* GaN, Pt at the Ga position, charge -1, spin 1, about C3v symmetry, nucleus: Ga with 4 N at 1.90 to 1.96 Å, 3.42 Å from the atom with the most spin, mean of 3 alike: DD-PBE0 on HSE06 geometries (remark: the isotropic part lacks core polarization) ⁶⁹Ga isotropic hyperfine coupling -15.3 MHz, anisotropic part (A∥ − a_iso)/2 of the ⁶⁹Ga hyperfine interaction 0.58 MHz